crystal & symmetry & system & theory & remark & result \\
\hline
gas-phase reaction Ir(acnac)3 → Ir(acnac)2 + acnac & - & acnac: 4-methylamino-3-penten-2-onato & a collision-limit estimate on ωB97M-V//PBE0-D3(BJ) & not checked against measurements & log10 of an upper bound on the high-pressure rate constant in s⁻¹ (200 °C) -13.1; log10 of an upper bound on the high-pressure rate constant in s⁻¹ (300 °C) -7.0; log10 of an upper bound on the high-pressure rate constant in s⁻¹ (400 °C) -2.7 \\
neutral Br atom interacting with a neutral Tl atom in vacuum & - & lowest-energy state found, zero impact parameter, as a function of c.m. collision energy & scalar-relativistic MP2 & not checked against measurements; lacks spin-orbit coupling, which matters here & distance of closest approach (at 1 eV) 1.939 Å; distance of closest approach (at 3 eV) 1.865 Å; distance of closest approach (at 10 eV) 1.701 Å; distance of closest approach (at 30 eV) 1.480 Å; distance of closest approach (at 100 eV) 1.201 Å \\
Co & P63/mmc & cleavage through a sheet of P on Co sites in the (0001) plane, 4.78 P per nm² or 1 per 4 primitive cells of the plane, neutral cell, cut between atomic planes 1.98 Å apart & RPBE on rescaled PBEsol geometries & not checked against measurements & change in the rigid work of separation per P atom (from the pure crystal's) -1.04 eV; peak traction (in rigid separation, estimated at PBEsol's peak opening) 24.9 GPa; relative change in the peak traction (from the pure crystal's, estimated at PBEsol's peak opening) -14.0 % \\
gaseous MnI(CO)2 & - & name: dicarbonyliodomanganese & ωB97M-V//ωB97X-D3(BJ) & - & ground-state spin multiplicity 5 \\
NbC & Fm$\bar{3}$m, cubic & neutral vacant niobium site (Va$_{Nb}$) & r²SCAN & not checked against measurements & formation energy (against bulk Nb) 4.43 eV \\
a single Cu adatom on Ru(0001) with Ir in a quarter of its top layer & - & - & r2SCAN+rVV10 & the added element's arrangement is assumed & distance to the nearest Ru atom (at the easiest hop's saddle) 2.43 Å; height above the clean surface's outermost atom (at the easiest hop's saddle) 1.94 Å; Bader charge (at the easiest hop's saddle) 0.12 e; magnitude of its Hirshfeld spin moment (at the easiest hop's saddle) 0.00 μB \\
surface-fluorinated α-Al$_2$O$_3$(0001), 15.3 F nm⁻² & - & ligand transfer F* + Ga(CH3)3 → CH3* + GaF(CH3)2, which hands CH3 to a top Al atom (originally bonded to 3 O and 3 F), surface unit cell of 1.37 nm² & HSE06-D3(BJ)//r2SCAN+rVV10 & r2SCAN+rVV10 missed its lab check on barriers; other bonds change too & reverse barrier (from the adsorbed products) 0.38 eV; overall barrier (largest rise from any state to a later one, desorption included) 2.00 eV \\
4H-SiC & - & calcium substituting for silicon (Ca$_{Si}$), defects of charge -2 on quasi-cubic Si sites of the 4H lattice, mean over crystal directions, ignoring scattering by free carriers & HSE06 (partly with r2SCAN force constants) + T-matrix and Boltzmann transport & the same calculation in r2SCAN missed its lab check on dopants that give free carriers; the defect's scattering is probably a little low; from a small supercell, whose images affect the defect strongly & threshold defect concentration (lowering the lattice thermal conductivity at 300 K by 10%) 1.9e+18 cm⁻³; threshold defect concentration (lowering the lattice thermal conductivity at 300 K by 50%) 5.3e+19 cm⁻³ \\